* one Ni atom on free-standing monolayer 1H-TaS2 with one Ta vacancy: RPBE on rev-vdW-DF2 geometries (remark: not checked against measurements; leaving the opening costs more) energy barrier for passing through the monolayer from the landing site 0.17 eV, cross-layer diffusion barrier from the global-minimum site 0.38 eV
* single V atom on S-deficient freestanding monolayer 1H-NbS$_2$, one S atom removed from the top surface: rev-vdW-DF2 (remark: not checked against measurements) out-of-plane diffusion barrier across the sheet from the top side, from the landing site 1.32 eV, energy barrier for penetration through the sheet from below, measured from the landing site 1.85 eV
* one Au atom on a free-standing trigonal-prismatic (1H) WS$_2$ monolayer missing one S atom from its upper face: r2SCAN+rVV10 (remark: not checked against measurements) out-of-plane diffusion barrier across the sheet from the top side, from the landing site 6.64 eV, energy barrier for penetration through the sheet from below, measured from the landing site 4.66 eV
* one Fe atom on free-standing monolayer 1T-PtSe2 with one Pt vacancy: rev-vdW-DF2 on r2SCAN+rVV10 geometries (remark: not checked against measurements; may not be converged; the atom pulls one of the sheet's from its place; leaving the opening costs more) out-of-plane diffusion barrier across the sheet from the top side, from the landing site 3.92 eV, energy barrier for penetration through the sheet from below, measured from the landing site 0.64 eV
* one Ga atom on free-standing pristine monolayer 1H-MoS2: RPBE on r2SCAN+rVV10 geometries (remark: not checked against measurements) energy barrier for passing through the monolayer from the landing site 5.40 eV
* one Re atom on free-standing graphene with a trivacancy: RPBE on r2SCAN+rVV10 geometries (remark: not checked against measurements; leaving the opening costs more) energy barrier for passing through the monolayer from the landing site 0.38 eV
* one Y atom on free-standing monolayer h-BN with a single B vacancy whose 3 rim atoms are replaced by O: rev-vdW-DF2 on r2SCAN+rVV10 geometries (remark: not checked against measurements) energy barrier for passing through the monolayer from the landing site 2.14 eV
* one Zr atom on free-standing graphene with a divacancy whose 4 rim atoms each carry one H: RPBE on r2SCAN+rVV10 geometries (remark: not checked against measurements; leaving the opening costs more) energy barrier for passing through the monolayer from the landing site 1.30 eV